Computed values

We ran HSE06 on a neutral missing gold atom (next to 2 Ag, 8 Au and 2 Zr) in AgAu$_{6}$Zr (C2/m, no. 12) (pure-element reservoirs, 32-atom supercell) (remark: doubtful: it includes the strain energy of another functional's geometry) and found that its defect formation enthalpy ΔH$_{f}$ is 1.21 eV. We ran SG4 on GaInZnRh$_{4}$Ti (I$\bar{4}$m2, no. 119) and found that its electronic density of states near the Fermi level (within about 0.4 eV) is 0.395 states/eV per atom.